r2SCAN+rVV10 predicts that a film of MnS(100) (Fm-3m) on LaN(100) (Fm-3m) has a work of separation of 1.37 J m⁻², a shortest interfacial contact distance of 2.32 Å and a dipole-induced potential shift at the interface of 2.28 eV.